DFT results

orthorhombic HgZn3Se4 (space group Pmn21) was studied in G0W0 from r²SCAN (with r²SCAN's spin-orbit coupling added), where its calculated least direct gap by G0W0 with spin-orbit coupling equals 1.79 eV and its calculated excess of the least direct gap over the band gap by G0W0 with spin-orbit coupling equals 0.00 eV.

Within G0W0 from r²SCAN (with r²SCAN's spin-orbit coupling added), tetragonal In2TeS4 (space group I4/m) is found to have a calculated least direct gap by G0W0 with spin-orbit coupling of 2.92 eV and a calculated excess of the least direct gap over the band gap by G0W0 with spin-orbit coupling of 0.21 eV.

Within G0W0 from r²SCAN (with r²SCAN's spin-orbit coupling added), orthorhombic GaAlN2 (space group Pna21) is found to have a calculated least direct gap by G0W0 with spin-orbit coupling of 4.94 eV and a calculated excess of the least direct gap over the band gap by G0W0 with spin-orbit coupling of 0.00 eV.

Sc4N2S3 (space group C2/m) was studied in G0W0 from r²SCAN, where its calculated least direct gap by G0W0 with spin-orbit coupling equals 2.77 eV and its calculated excess of the least direct gap over the band gap by G0W0 with spin-orbit coupling equals 0.02 eV.

chalcopyrite ZnSnP2 was studied in G0W0 from r²SCAN (with r²SCAN's spin-orbit coupling added), where its calculated least direct gap by G0W0 with spin-orbit coupling equals 1.69 eV and its calculated excess of the least direct gap over the band gap by G0W0 with spin-orbit coupling equals 0.00 eV.

orthorhombic AgMgGaTe3 (space group C2221) was studied in G0W0 from r²SCAN (with r²SCAN's spin-orbit coupling added), where its calculated least direct gap by G0W0 with spin-orbit coupling equals 1.77 eV and its calculated excess of the least direct gap over the band gap by G0W0 with spin-orbit coupling equals 0.00 eV.

tetragonal SrZnSe2 (space group P-4m2) was studied in G0W0 from r²SCAN (with r²SCAN's spin-orbit coupling added), where its calculated least direct gap by G0W0 with spin-orbit coupling equals 2.80 eV and its calculated excess of the least direct gap over the band gap by G0W0 with spin-orbit coupling equals 0.30 eV.

tetragonal PbLa2Te4 (space group I-42d) was studied in G0W0 from r²SCAN (with r²SCAN's spin-orbit coupling added), where its calculated least direct gap by G0W0 with spin-orbit coupling equals 1.51 eV and its calculated excess of the least direct gap over the band gap by G0W0 with spin-orbit coupling equals 0.00 eV.